Computed values

1. Ba4SbNbS8 [C2/m], uniaxial [010] strain of -2.4%: GGA-PBE a-axis lattice constant 16.69 Å, cell parameter along the b axis 4.844 Å, lattice parameter c 10.09 Å, density 4.363 g/cm3, average lateral strain 0.512 %
2. Ni3SeO6 [P21/c]: PBE+U a-axis lattice constant 5.044 Å, cell parameter along the b axis 5.216 Å, lattice parameter c 9.007 Å, angle β between the conventional lattice vectors a and c 123.1 deg
3. Sb8Te3Se9 [Pm], +0.5% uniaxial strain along [010]: PBE+D3(BJ) a-axis lattice constant 11.39 Å, cell parameter along the b axis 4.072 Å, lattice parameter c 11.95 Å, density 6.197 g/cm3, average nearest-neighbor distance ⟨d_NN⟩ 2.727 Å, shortest bond length from Te to its first coordination sphere 2.942 Å
4. TaSi7C8 [R3m]: GGA-PBE a-axis lattice constant 3.127 Å, lattice parameter c 62.28 Å, density 4.475 g/cm3, average nearest-neighbor distance ⟨d_NN⟩ 1.913 Å, shortest bond length from C to its first coordination sphere 1.892 Å, maximum distance from C to its first-shell neighbors 2.043 Å
5. Hf2Ti3B2C3 [Cm], +1% biaxial strain in the (010) plane: GGA-PBE a-axis lattice constant 10.22 Å, cell parameter along the b axis 4.543 Å, lattice parameter c 7.252 Å, density 7.750 g/cm3, average nearest-neighbor distance ⟨d_NN⟩ 2.225 Å, shortest bond length from C to its first coordination sphere 2.154 Å
6. SrCo7O9 [P4/mmm]: PBE+U a-axis lattice constant 3.905 Å, lattice parameter c 11.80 Å
7. magnesium zinc telluride MgZnTe2 [P3m1], +3% biaxial strain parallel to (11-20): GGA-PBEsol a-axis lattice constant 4.474 Å, lattice parameter c 7.521 Å, density 4.515 g/cm3, average nearest-neighbor distance ⟨d_NN⟩ 2.702 Å, shortest bond length from Zn to its first coordination sphere 2.677 Å, maximum distance from Zn to its first-shell neighbors 2.728 Å
8. Ge3Si3N8 [P-6]: GGA-PBEsol a-axis lattice constant 7.833 Å, lattice parameter c 2.994 Å, density 4.323 g/cm3, average nearest-neighbor distance ⟨d_NN⟩ 1.766 Å, shortest bond length from Si to its first coordination sphere 1.736 Å, maximum distance from Si to its first-shell neighbors 1.756 Å